Computed values

Within r2SCAN+rVV10, Ti on Bi's site in rhombohedral Bi2Se3 in R-3m is found to have a Q_Bader(Ti), q = +1 of 1.74 e.
Interstitial Ti in Ga3AlP4 in P-43m (an ordered alloy) was studied in DFT (r2SCAN), where its Q_Bader(Ti), q = +4 equals 1.55 e, its Q_Bader(Ti), q = +3 equals 1.47 e, its Q_Bader(Ti), q = +2 equals 1.29 e, its Q_Bader(Ti), q = +1 equals 1.11 e, its Q_Bader(Ti), q = 0 equals 1.07 e and its Q_Bader(Ti), q = -1 equals 1.03 e.